Relaxed structures from a DFT study of these cases:
- a 2-atom In cluster on bare C54-TiSi2(001)
- a single In adatom on bare C54-TiSi2(001)
- a 3-atom In cluster on bare C54-TiSi2(001)
- a 4-atom In cluster on bare C54-TiSi2(001)
- a 5-atom In cluster on bare C54-TiSi2(001)
- a 6-atom In cluster on bare C54-TiSi2(001)

They can include metastable forms and reference structures, such as a clean host or a free molecule. Learned potentials proposed many of the starting structures, and made any amorphous part.

A slab (In6Si64Ti32), relaxed in RPBE with the first 48 atoms held:
102
Lattice="12.5473 0 0 -1.763 12.492 0 0 0 25" pbc="T T F"
Si 4.962 0.254 2
Ti 2.242 0.781 2
Si 12.07 1.307 2
Si 9.447 1.816 2
Ti 6.727 2.342 2
Si 4.008 2.869 2
Si 1.384 3.377 2
Ti 11.212 3.904 2
Si 8.493 4.43 2
Si 5.869 4.938 2
Ti 3.15 5.465 2
Si 0.43 5.992 2
Si 10.354 6.5 2
Ti 7.634 7.027 2
Si 4.915 7.553 2
Si 2.292 8.062 2
Ti -0.428 8.588 2
Si 9.4 9.115 2
Si 6.776 9.623 2
Ti 4.057 10.15 2
Si 1.338 10.676 2
Si -1.286 11.184 2
Ti 8.542 11.711 2
Si 5.822 12.238 2
Ti 0 0 4.127
Si 9.828 0.527 4.127
Si 7.204 1.035 4.127
Ti 4.485 1.562 4.127
Si 1.765 2.088 4.127
Si 11.689 2.596 4.127
Ti 8.97 3.123 4.127
Si 6.25 3.65 4.127
Si 3.627 4.158 4.127
Ti 0.907 4.684 4.127
Si 10.735 5.211 4.127
Si 8.111 5.719 4.127
Ti 5.392 6.246 4.127
Si 2.673 6.773 4.127
Si 0.049 7.281 4.127
Ti 9.877 7.807 4.127
Si 7.158 8.334 4.127
Si 4.534 8.842 4.127
Ti 1.814 9.369 4.127
Si -0.905 9.896 4.127
Si 9.019 10.404 4.127
Ti 6.299 10.93 4.127
Si 3.58 11.457 4.127
Si 0.956 11.965 4.127
Ti 6.282 0.004 6.265
Si 3.549 0.539 6.304
Si 0.925 1.049 6.295
Ti 10.759 1.554 6.316
Si 8.063 2.058 6.289
Si 5.427 2.565 6.311
Ti 2.704 3.123 6.309
Si -0.033 3.672 6.337
Si 9.896 4.162 6.301
Ti 7.178 4.677 6.334
Si 4.453 5.238 6.338
Si 8.928 6.811 6.326
Si 6.307 7.313 6.309
Si 10.832 8.819 6.333
Ti 8.085 9.377 6.274
Si 5.353 9.919 6.33
Si 2.759 10.4 6.317
Ti 0.03 10.927 6.326
Si 9.855 11.438 6.292
Si 7.239 11.939 6.312
Si 1.851 5.718 6.359
Ti 11.652 6.243 6.356
Ti 3.606 7.819 6.359
Si 0.874 8.316 6.355
Si 11.257 0.141 8.426
Si 3.242 1.798 8.434
Si 10.264 2.977 8.435
Si 7.703 3.202 8.426
Si 6.65 6.14 8.435
Si -0.472 12.339 8.406
Ti 8.567 0.74 8.481
Si 5.877 1.258 8.481
Ti 0.407 2.312 8.493
Ti 5.044 3.887 8.459
Si 2.251 4.38 8.516
Ti 9.301 5.453 8.487
Si 8.532 8.107 8.477
Ti 5.842 8.658 8.527
Si 3.106 9.204 8.537
Si 0.569 9.595 8.499
Ti 10.349 10.157 8.486
Si 7.647 10.658 8.46
Si 4.936 11.251 8.461
Ti 2.272 11.744 8.471
Si -0.491 4.892 8.562
Si 4.134 6.49 8.58
Ti 1.351 6.991 8.601
Si 11.068 7.535 8.576
In -0.802 9.091 10.946
In 0.741 3.99 11.008
In 3.733 5.005 10.969
In 10.92 6.042 11.113
In 4.165 8.181 11.105
In 1.409 7.091 11.676

A slab (In6Si64Ti32), relaxed in PBEsol with the first 48 atoms held:
102
Lattice="12.5473 0 0 -1.763 12.492 0 0 0 25" pbc="T T F"
Si 4.962 0.254 2
Ti 2.242 0.781 2
Si 12.07 1.307 2
Si 9.447 1.816 2
Ti 6.727 2.342 2
Si 4.008 2.869 2
Si 1.384 3.377 2
Ti 11.212 3.904 2
Si 8.493 4.43 2
Si 5.869 4.938 2
Ti 3.15 5.465 2
Si 0.43 5.992 2
Si 10.354 6.5 2
Ti 7.634 7.027 2
Si 4.915 7.553 2
Si 2.292 8.062 2
Ti -0.428 8.588 2
Si 9.4 9.115 2
Si 6.776 9.623 2
Ti 4.057 10.15 2
Si 1.338 10.676 2
Si -1.286 11.184 2
Ti 8.542 11.711 2
Si 5.822 12.238 2
Ti 0 0 4.127
Si 9.828 0.527 4.127
Si 7.204 1.035 4.127
Ti 4.485 1.562 4.127
Si 1.765 2.088 4.127
Si 11.689 2.596 4.127
Ti 8.97 3.123 4.127
Si 6.25 3.65 4.127
Si 3.627 4.158 4.127
Ti 0.907 4.684 4.127
Si 10.735 5.211 4.127
Si 8.111 5.719 4.127
Ti 5.392 6.246 4.127
Si 2.673 6.773 4.127
Si 0.049 7.281 4.127
Ti 9.877 7.807 4.127
Si 7.158 8.334 4.127
Si 4.534 8.842 4.127
Ti 1.814 9.369 4.127
Si -0.905 9.896 4.127
Si 9.019 10.404 4.127
Ti 6.299 10.93 4.127
Si 3.58 11.457 4.127
Si 0.956 11.965 4.127
Ti 6.285 0.002 6.236
Si 8.073 2.058 6.245
Ti 8.083 9.375 6.248
Si 3.564 0.529 6.258
Si 0.913 1.05 6.254
Ti 10.757 1.552 6.287
Si 5.416 2.573 6.264
Ti 2.708 3.113 6.273
Si -0.023 3.661 6.282
Si 9.884 4.164 6.258
Ti 7.179 4.676 6.298
Si 4.466 5.228 6.285
Si 1.838 5.721 6.298
Ti 11.653 6.245 6.304
Si 8.934 6.802 6.277
Si 6.303 7.307 6.268
Ti 3.61 7.82 6.31
Si 0.882 8.321 6.304
Si 10.817 8.83 6.283
Si 5.368 9.91 6.282
Si 2.753 10.4 6.266
Ti 0.03 10.928 6.294
Si 9.869 11.435 6.253
Si 7.229 11.945 6.263
Si 7.696 3.209 8.344
Si -0.469 12.349 8.339
Si 11.255 0.134 8.355
Ti 8.551 0.747 8.389
Si 5.859 1.298 8.385
Si 3.252 1.77 8.358
Ti 0.409 2.318 8.41
Si 10.265 2.977 8.36
Ti 5.024 3.893 8.373
Si 2.246 4.391 8.397
Si -0.502 4.866 8.437
Ti 9.322 5.452 8.404
Si 6.659 6.126 8.367
Si 8.54 8.07 8.396
Ti 5.843 8.634 8.443
Si 3.118 9.213 8.445
Si 0.595 9.604 8.415
Ti 10.348 10.155 8.409
Si 7.627 10.69 8.372
Si 4.95 11.207 8.371
Ti 2.289 11.736 8.381
Si 4.139 6.485 8.457
Ti 1.341 6.985 8.488
Si 11.052 7.543 8.451
In -0.765 8.988 10.722
In 0.76 4.064 10.794
In 3.659 5.033 10.761
In 11.024 6.043 10.882
In 4.07 8.079 10.861
In 1.404 7.078 11.435
